Computed values

compound & symmetry & case & functional & remark & result \\
\hline
amorphous Ga-Zn oxide (Ga:Zn = 2:1) & - & metal with a share of the trapped electrons at interstitial H (charge -1; with two electrons trapped on metals) & r2SCAN ΔSCF & not checked against measurements; a learned potential made the glass; some sites aren't minima in HSE06; most sites include a lasting rearrangement of the glass & 1σ scatter in ΔE$_{B}$(Ga 2p) over 39 sites where the atom is Ga 0.25 eV \\
(10-10) surface of β-Si$_{3}$N$_{4}$ bearing 4.5 NH$_{2}$ and 4.5 NH per nm², after 1.5 NH$_{2}$ per nm² were replaced by Br & - & reaction NH2(surface) + 1/2 Br2(g) → Br(surface) + 1/2 N2(g) + H2(g), 1.32 nm^2 surface supercell & RPBE//r2SCAN+rVV10 & not checked against measurements & mean reaction energy between zero coverage and this coverage 0.17 eV \\
α-cristobalite SiO$_{2}$(101) surface with 4.9 single silanol groups per nm² & - & band of the scissor of CH2 bonded to C and N (mixed with the antisymmetric deformation of CH3 bonded to C; 2 modes per cell) at the reacting site after the step O-H* + SiMe3(NEt2) → O-SiMe2(NEt2)* + CH4, supercell cross-section 1.6 nm² & PBEsol & such values missed their lab check in r2SCAN+rVV10; the product may have lower forms & harmonic freq. (intensity-weighted avg.) 1433 cm^-1 \\
monoclinic hafnia & - & S-for-O substitution, charge state -1, 3-fold coordinated O site, C1 symmetry & PBEsol at r2SCAN's lattice & - & mean separation of the defect's sulfur atom from 2 neighbouring hafnium atoms 2.378 Å \\
GaF3(01-12) with one added GaF3 unit & - & ligand transfer F* + Si(CH3)4 → CH3* + SiF(CH3)3, which hands CH3 to the added Ga atom (originally bonded to 6 F), 2.01 nm² cell & ωB97M-V//r2SCAN+rVV10 & r2SCAN+rVV10 missed its lab check on barriers; a higher saddle may lie on the way; a surface atom is also pulled from its site; the barrier may be largely the molecule's release from another site; the saddle covers only part of the step; the saddle may be that of another motion & activation energy from the adsorbed state 1.30 eV; apparent activation barrier relative to the separated reactants 0.35 eV; transition-state energy relative to the adsorbed products 2.54 eV \\
InGaZnO$_{4}$ (amorphous, low density, 5.53 g/cm³) & - & O atom (bonded to 1 In, 1 Ga and 1 Zn; 2.79 Å from the defect) at an O vacancy with one H 2.5 Å away (charge -1; as H on metal; the missing O was bonded to 4 In; the metals nearest to the vacant site are In at 1.9 Å, In at 2.0 Å, In at 2.5 Å, In at 2.7 Å and Ga at 3.6 Å) & HSE06 on r2SCAN geometries & such values missed their lab check; a learned potential made the glass; metals trap two of the electrons, and in HSE06 such forms are almost never as stable as charge +1; includes a lasting rearrangement of the glass & C_Q (e²qQ/h) of ¹⁷O 5.16 MHz \\
wurtzite gallium nitride & - & Mo at an interstitial site, charge +1, spin 1/2, about C3v symmetry, nucleus: Ga with 4 N at 1.93 to 1.96 Å, 3.85 Å from the atom with the most spin, mean of 3 alike & r2SCAN on HSE06 geometries & the isotropic part lacks core polarization; in a test radical the isotropic part was over 25% off the all-electron value & A$_{iso}$(⁶⁹Ga) 26.4 MHz; ⁶⁹Ga anisotropic hyperfine parameter b (A∥ = a + 2b) 1.19 MHz \\
KTaO$_{3}$ (KTO) & Pm-3m, No. 221 & (100) surface, cubic perovskite structure, 16.0 Å slab, relaxed in the 1×1 cell, cut between atomic planes 2.00 Å apart, with K and O outermost on one side and Ta and O on the other & r²SCAN & may depend on the slab's thickness; on a k-mesh that may miss the band edges & calculated slab E$_{g}$ (incl. surface states) 0.00 eV \\
ZB indium phosphide & - & Pd-for-In substitution, overall spin moment 2 μB when the defect charge is +1, 3 μB when it is 0 & r²SCAN & the same atoms are lower as another defect; the spin is unsure; such values missed their lab check & emission bandwidth at 0 K for electron capture by a center of charge +1 0.10 eV \\
Ir(CH$_{2}$CHCH$_{2}$)$_{2}$(CH$_{2}$CCH$_{2}$)(ads) on CH$_{3}$C-precovered Ir(111) with a CH$_{3}$C areal density of 5.0 × 10^14 cm⁻² & - & cell cross-section 1.61 nm^2 & rev-vdW-DF2 & this method missed its lab check on clean surfaces & formation energy with Ir(s), CH$_{4}$(g) and H$_{2}$(g) as reference states 8.62 eV; shift in adsorption energy vs. the clean surface (positive if weaker) 1.64 eV \\
Si2Cl6 adsorbed on Si-terminated CoSi2(111) precovered with 0.7 iPr-dad per nm² & - & 1.49 nm² cell, iPr-dad: 1,4-diisopropyl-1,4-diazabutadiene & r2SCAN+rVV10//rev-vdW-DF2 & the same calculation in rev-vdW-DF2 missed its lab check on clean surfaces; the clean surface's cell may differ in width & shift in adsorption energy vs. the clean surface (positive if weaker) -0.19 eV \\
beta-gallium(III) oxide & C2/m, No. 12 & Cd-for-Ga substitution, minimum-energy configuration at every charge state & DD-r2SCAN & the supercell may bias an open shell's anisotropy; not checked against measurements & formation energy shift per percent of tensile biaxial (001) strain, q = +1, at E$_{F}$ = E$_{V}$ -188 meV/%; dE_f/dε (uniaxial stress ∥ [100], tensile ε > 0, q = +1, E$_{F}$ = E$_{VBM}$) -31 meV/% \\
an adlayer of dmbd on Al/Ru-terminated RuAl(110) & - & 1.77 nm² cell, dmbd: 2,3-dimethylbutadiene & optB88-vdW//rev-vdW-DF2 & not checked against measurements; at best metastable in rev-vdW-DF2; a forced packing, past saturation & coverage-averaged adsorption energy at 4.5/nm², per adsorbate, negative when stable -0.20 eV \\
amorphous In-Zn oxide (In:Zn = 1:2) & - & O atom (bonded to 1 In and 3 Zn at 1.94 to 2.20 Å), defect-free, quenched sample 6 & r2SCAN with semicore states & such values missed their lab check; a learned potential made the glass & C_Q (e²qQ/h) of ¹⁷O 1.69 MHz \\
O diffusion along the coincidence interface of Ru(0001) with β-Si3N4(0001) & - & domain-matched at 25:3 surface unit cells, 30° twist, Si$_{3}$N$_{4}$ carrying strains of 2.6% and 2.6% & RPBE & the same calculation in r2SCAN missed its lab check; an idealized interface & energy of substitutional O above the most favourable O configuration there 0.26 eV; relative energy of interstitial O, referenced to the most stable O state there 0.00 eV \\
Re & P63/mmc & F migration by the interstitial mechanism, in the slowest direction, within the (001) plane & PBEsol + harmonic transition-state theory on rescaled r2SCAN geometries and vibrations & not checked against measurements; most of the impurity would be trapped at vacancies, so a measured diffusivity would be lower; reaching this path from the most stable site may cost more & log₁₀ D (D in m²/s) at 100 °C -26.7; log₁₀ D (D in m²/s) at 400 °C -17.6; log₁₀ D (D in m²/s) at 800 °C -13.3; activation energy for diffusion from the Arrhenius slope at 400 °C 1.52 eV; log10 of the diffusion pre-exponential factor D$_{0}$ (m²/s) at 400 °C -6.2 \\
IrO$_{2}$ (iridium oxide) & P4$_{2}$/mnm, No. 136 & S at an interstitial site, kick-out configuration with S on the O site, in equilibrium with 1 bar S$_{2}$, provided no compound precipitates & r2SCAN+rVV10 on rescaled r2SCAN geometries & not checked against measurements & log₁₀ solubility of S (S/host atomic ratio) at 100 °C -53.4; log₁₀ solubility of S (S/host atomic ratio) at 400 °C -32.0; log₁₀ solubility of S (S/host atomic ratio) at 800 °C -22.1 \\
aqueous cleavage of the Si-Si bond of SiF3-SiH2BH3⁻ (a cluster model of boron-doped silicon) by F⁻ & - & 3 additional explicit H₂O, etchant at 1 mol L⁻¹, associative reaction path & LC-ωPBE-D3(BJ)/SMD//B3LYP-D4 & this method missed its lab check; continuum solvation is poor at so high a charge; a lower path may exist & free energy of activation ΔG$_{act}$ (25 °C, max. rise from reactants or any prior minimum) 139.1 kJ/mol; log10 of the Eyring rate constant per bond (s⁻¹) at 25 °C and 1 M etchant -11.6 \\
rock salt tantalum carbide & Fm-3m, No. 225 & Au-for-Ta substitution & RPBE & not checked against measurements & relaxation volume 4.5 Å³; formation energy sensitivity to equibiaxial tensile strain in the (001) plane, ∂E$_{form}$/∂ε -145 meV/%; slope of defect formation energy vs. axial tensile strain, uniaxial stress in the [100] direction -61 meV/% \\
Ni(CH$_{2}$CHCH$_{2}$)$_{2}$ adsorbate on delta-Ni$_{2}$Si(100) indexed with b < a < c, Ni termination, precovered with SiCl at 8.6 nm⁻² & - & cell cross-section 1.05 nm^2 & RPBE//rev-vdW-DF2 & the same calculation in rev-vdW-DF2 missed its lab check on clean surfaces; the layer has a lower arrangement that the search missed & adsorption energy E$_{ads}$ (negative = bound) 0.18 eV \\
HfSiO$_{4}$ (hafnium silicate) & I4$_{1}$/amd, No. 141 & Si antisite on the Hf site, overall spin moment 0 μB when the defect charge is 0, 1 μB when it is -1 & r²SCAN & - & offset ΔQ of the potential energy curve minima for charge states 0 and -1 5.98 amu^½ Å; maximum displacement of any atom between the q = 0 and q = -1 geometries 0.55 Å \\
NbSi$_{2}$ (niobium disilicide) & P6$_{2}$22, No. 180 & Pt diffusing by the vacancy mechanism, substituting for Si, as a complex with a vacant Si site & RPBE on r2SCAN geometries & not checked against measurements; activation energies built on it missed their lab check & migration barrier E$_{m}$ (∥ [001]) 0.88 eV; upper bound on the migration barrier for three-dimensional diffusion 1.03 eV; highest saddle-point energy for solute jumps, relative to the most stable solute–vacancy pair 0.75 eV \\
fluorinated monoclinic HfO2(-111), with 18.3 F per nm² & - & reaction Hf* + 4 F* + 2 SiH4(g) → Hf vacancy + HfH2F2(g) + 2 SiH3F(g) at a top Hf atom (originally bonded to 6 F; already out on the surface, 6.3 Å from its lattice site), in a rebuilt form of the surface, 1.31 nm² cell & RPBE//r2SCAN+rVV10 & r2SCAN+rVV10 missed its lab check on which materials etch; the surface has many rebuilt forms, and lower ones may exist; the surface is metastable, as it has a lower form & net reaction energy per atom removed 3.12 eV \\
gaseous P(NEtMe)2(OH) & - & name: bis(ethylmethylamino)(hydroxy)phosphine & B2GP-PLYP-D3(BJ)//ωB97X-D3(BJ) & not checked against measurements & vertical ionization energy 7.79 eV; IP_ad 7.02 eV \\
gaseous MnBr(CO) & - & name: bromo(carbonyl)manganese & binary-encounter-Bethe (BEB) theory on G0W0 levels//ωB97X-D3(BJ) & not checked against measurements & total ionisation cross section σ$_{ion}$ for 8 eV electrons 0.0404 Å²; total ionisation cross section σ$_{ion}$ for 10 eV electrons 0.194 Å²; total ionisation cross section σ$_{ion}$ for 12 eV electrons 0.942 Å²; total ionisation cross section σ$_{ion}$ for 15 eV electrons 2.41 Å²; total ionisation cross section σ$_{ion}$ for 20 eV electrons 4.69 Å²; total ionisation cross section σ$_{ion}$ for 30 eV electrons 7.88 Å² \\
the gas-phase ligand exchange Zr(N(CH3)2)4 + BH3 → ZrH(N(CH3)2)3 + BH2N(CH3)2 & - & - & ωB97X-D3(BJ) & - & bond length r(Zr–N) (reactant 1, reacting bond) 2.05 Å; Mayer bond order (MBO) of the reactive Zr–N bond in the first reactant 0.90; atomic charge of Zr in the first reactant from Hirshfeld population analysis 0.67 e; B–H bond length (reacting bond, second reactant) 1.20 Å; BO_Mayer(B–H) of the reacting bond in reactant 2 0.98; Hirshfeld (stockholder) charge of boron in the second reactant 0.18 e \\
Sn adatom on suspended single-layer 1H-MoS$_{2}$ with a single Re_Mo substitution & - & - & r2SCAN+rVV10 & not checked against measurements; a trap on the path costs more to leave & through-sheet diffusion barrier from where the atom lands 5.13 eV \\
dissociation of adsorbed N$_{2}$H$_{4}$ into adsorbed NH$_{2}$NH and H on C$_{2}$H$_{5}$-precovered Ru(10-15) (5.9 C$_{2}$H$_{5}$ per nm²) & - & cell cross-section 1.35 nm^2 & harmonic transition-state theory on rev-vdW-DF2 & this method missed its lab check on clean surfaces' barriers; the layer has a lower arrangement that the search missed; the barrier may be too high, as the path starts above the reactants' lowest state; the search may have missed a lower arrangement of the layer & log10 k$_{f}$(200 °C) in s⁻¹ 5.8; log10 k$_{f}$(300 °C) in s⁻¹ 6.9; log10 k$_{f}$(400 °C) in s⁻¹ 7.7 \\
non-crystalline In–Ga–Zn oxide with [In]:[Ga]:[Zn] = 3:2:1 & - & O atom (bonded to 2 In and 1 Ga at 2.00 to 2.18 Å), sample 8, generated by quenching, no defect introduced & LAK on r2SCAN geometries & such values missed their lab check; a learned potential made the glass & C_Q (e²qQ/h) of ¹⁷O 4.59 MHz \\
non-crystalline In–Ga–Zn oxide with [In]:[Ga]:[Zn] = 2:3:1 & - & O atom (bonded to 3 Ga; to 1 In and 2 Ga without the defect; 3.62 Å from the defect) at interstitial H (charge +1; as a hydroxyl; nearest metals Ga at 2.3 Å, Ga at 2.5 Å, Ga at 2.5 Å, Ga at 2.9 Å and Zn at 3.0 Å) & r²SCAN & such values missed their lab check; a learned potential made the glass; includes a lasting rearrangement of the glass & C_Q (e²qQ/h) of ¹⁷O 4.94 MHz; quadrupolar asymmetry 0.63 \\
Ge on Ga's site with added H near the interface of Al2O3 on GaN(0001) & - & 3.5 Å into the GaN from interface 1, the Ga face, (0001), of GaN against Al2O3 & HSE06 & one site in one model; the passivant doesn't stay bonded at the defect; its depth differs with its charge; not checked against measurements & hydrogen binding energy relative to the interstitial 5.1 Å inside GaN, with the Fermi level at the valence band maximum of GaN (positive if bound) 0.98 eV; binding energy of H (positive for bound) referenced to the H interstitial 5.1 Å deep in GaN, E$_{F}$ at midgap of GaN 0.98 eV \\
wurtzite beryllium oxide & P6$_{3}$mc, No. 186 & B at an interstitial site, direction-averaged, defect charge +3, carrier-phonon scattering not included & r2SCAN + T-matrix and Boltzmann transport & this method missed its lab check on dopants that give free carriers; the defect's scattering is probably a little low & lattice thermal conductivity at 300 K for a defect concentration of 1 × 10¹⁷ cm⁻³ 353 W/(m K); κ$_{L}$ at 300 K with 1 × 10¹⁸ defects/cm³ 346 W/(m K); phonon thermal conductivity at 300 K and a defect density of 1 × 10¹⁹ cm⁻³ 291 W/(m K); lattice thermal conductivity κ$_{L}$ (300 K, 1e20 defects/cm³) 143 W/(m K); lattice thermal conductivity (LTC) with 1 × 10^21 defects/cm^3 at T = 300 K 50.8 W/(m K) \\